Calculated properties

r²SCAN gives the (111) surface of Pd5TlAs in P4/mmm an E_vac − E_F of 4.7 eV.
r²SCAN predicts that the (110) surface of Mn4C in Pm-3m has an E_vac − E_F of 3.8 eV.
r²SCAN predicts that a (1 5 0)-oriented AgAl2La surface in Cmcm, no. 63 has an E_vac − E_F of 3.8 eV.
r²SCAN+rVV10 gives the (301) surface of Ta8Ru in I4/mmm an E_vac − E_F of 4.8 eV.
r²SCAN gives a (2 1 0)-oriented CaCdPt surface in Pnma, no. 62 an E_vac − E_F of 3.5 eV.
r²SCAN+rVV10 predicts that a (10-12)-oriented alpha-Ti surface has an E_vac − E_F of 3.6 eV. Experimentally, Ti (P63/mmc) has a work function of 4.1 eV (polycrystal, preferred literature value).
r²SCAN+rVV10 predicts that a (1 0 3)-oriented IrMgNi surface in Imma, no. 74 has an E_vac − E_F of 4.5 eV.
r²SCAN predicts that the (100) surface of Sc2ZrO in Cmmm has an E_vac − E_F of 3.5 eV.